formula  space group  theory  result
SrBe₂P₂O₈  P2₁/c  r2SCAN with spin–orbit coupling  valence spin splitting 0.00 meV; valence spin splitting coefficient α 0.00 eV Å; conduction spin splitting 0.00 meV; conduction spin splitting coefficient α 0.00 eV Å
CsSi₃As₃  Pbam  r2SCAN+rVV10  hole mass (along c) 2.2 m_e; hole mass (along b) 3.1 m_e; hole mass (along a) 3.7 m_e